- Hf4MoN4 in I4/m: r2SCAN+rVV10 elongation ratio of the Wulff shape 1.01, flatness of the Wulff polyhedron 1, dominant facet family's share of the equilibrium crystal shape (ECS) area 58 %, Wulff-averaged surface energy 2.23 J m⁻², formation energy at a particle size of 5 nm -1.410 eV atom⁻¹, Wulff crystal sphericity 0.85
- aluminum nitride (AlN), Ge<sub>N</sub>: the study of a defect (r2SCAN, against HSE06's band edges) defect formation energy at mid-gap under the most favorable growth conditions 5.89 eV
- Ag<sub>6</sub>ZnSn in #25: r²SCAN formation energy from the elements 0.0 eV atom⁻¹
- ordered Sc<sub>0.5</sub>Al<sub>0.5</sub>N in #26: r²SCAN B<sub>0</sub> 159 GPa